Q: What does LDA (VWN) give for Pt<sub>5</sub>Zn (P4/mmm)?
A: The density of states within about 0.2 eV of the Fermi level is 1.285 states/eV per atom.

Task: estimate the PBEsol+DMFT result for Cr<sub>2</sub>Au<sub>5</sub>Si (Pbam) (remark: not the ground state).
Answer: largest lasting moment of a d shell in the paramagnet 4.201 μB and largest instantaneous moment of a d shell 4.306 μB

Q: What does LAK give for HgMn<sub>2</sub>Zn<sub>2</sub>STe<sub>4</sub> (P1)?
A: The net magnetic moment is 1.00 μB per atom.

Q: What does DD-PBE0 give for Cs<sub>2</sub>NaNF<sub>6</sub> (Fm-3m) (at 9 gigapascals)?
A: The calculated smallest direct gap is 5.926 eV.

Q: What does DFT (r2SCAN) give for Sc<sub>4</sub>RhCo<sub>3</sub> (P4/mmm)?
A: The volume is 15.4 Å³ per atom.

Task: estimate the TM result for CuSnBi (P-43m) (remark: doubtful: it includes the strain energy of another functional's geometry).
Answer: formation energy 0.07 eV per atom

Task: estimate the DFT (LDA) result for Ta<sub>5</sub>Sb (Cmmm).
Answer: volume 17.6 Å³ per atom

Q: What does DFT (PBEsol) give for Hf<sub>2</sub>MoWO<sub>10</sub> (Pm) (under biaxial strain of +0.5% in the (001) plane)?
A: The energy relative to the unstrained cell is 0.617 meV/atom and the mean in-plane stress, positive in tension is 1.883 GPa.

Task: estimate the BEEF-vdW result for NiPdSn<sub>2</sub>S<sub>6</sub> (Cm) (remark: doubtful: it includes the strain energy of another functional's geometry).
Answer: formation energy -0.34 eV per atom

Task: estimate the EAM (force field) result for CuMoFe<sub>2</sub>Pt<sub>4</sub> (P4/mmm).
Answer: volume 13.6 Å³ per atom

Q: What does HSE06+D3 give for C2H4S2 (Pna21) (+1.5% shear strain between [010] and [100]) (remark: doubtful: the cell may not be fully relaxed)?
A: The calculated smallest direct gap is 3.280 eV and the energy relative to the unstrained cell is 0.099 meV/atom.

Task: estimate the DFT (PBEsol) result for Sr<sub>2</sub>LaSnO (P4/mmm).
Answer: bulk modulus 58 GPa